DFT results

substitutional Cl at the O site in low-density amorphous InGaZnO4 (ρ = 4.75 g/cm³), O site, original bond lengths 1.82 Å (Ga), 2.06 Å (In), 2.11 Å (In) by HISS (remark: a learned potential made the glass; not checked against measurements; one site in one model; the ion has left its site, so it's more like an interstitial near a neutral vacancy; a lower form of another sort isn't counted) -> (+1/−1) charge transition level below the CBM 0.24 eV